At the r²SCAN level, a (010)-oriented orthorhombic Al3 Co1 Cu1 Ni1 surface (space group Amm2) (film 6.1 angstroms in thickness) shows a work function φ of 4.8 eV.
According to r²SCAN, a (0001)-oriented hexagonal Cr1 N3 Sr3 surface (space group P6<sub>3</sub>/m) (film 13.1 angstroms in thickness) (remark: doubtful) has a work function φ of 2.5 eV.
According to SevenNet-0 (machine-learned potential), Co2Pt3Ni (space group C2/m) has a formation enthalpy of 0.0 eV/atom.
At the GGA-PBEsol level, In3PAsSb (space group Imm2) shows an average volume per atom of 29 Å3/atom.
At the GGA-PBEsol level, a (110)-oriented zincblende Si<sub>0.5</sub>Ge<sub>0.5</sub> surface (d<sub>slab</sub> = 21.5 Å, hydrogen termination) shows a VBM depth below vacuum of 4.4 eV.
At the LDA level, B substituting for C (next to 3 Ta and 3 Ti) in Ta2TiC3 (space group P-3m1) (1 in 12) shows a mean density of states in a window of roughly ±0.4 eV centred on E<sub>F</sub> of 0.306 states/eV per atom.
At the SevenNet-0 (machine-learned potential) level, an Ag-on-Cd substitution in hexagonal Cd1 Cl1 H1 O1 (space group P6<sub>3</sub>mc) (1 in every 8 substituted) shows a substitutional energy of 2.5 eV.
At the LDA level, a (11-20)-oriented rhombohedral Al1 In1 O3 surface (space group R3c) (film 10.3 angstroms in thickness) shows a VBM depth below vacuum of 7.0 eV.
According to LDA, a two-dimensional (2D) nanosheet of S2 W1 has an electron affinity of 3.9 eV.
At the GGA-PBEsol level, a (111) slab of Ag3 Zn1 (roughly 9 angstroms thick) shows a work function φ of 4.7 eV.
At the GGA-PBEsol level, a neutral Sr interstitial in SrGe2 (space group P-3m1) (27-atom cell) shows a largest displacement of a host atom of 1.562 Å.
At the GGA-PBEsol level, orthorhombic Al1 La1 O3 (space group Imma) shows a static dielectric constant κ of 26. Experiment gives Al1 La1 O3 (rhombohedral perovskite, R-3c) a static permittivity of 24 (approximate value).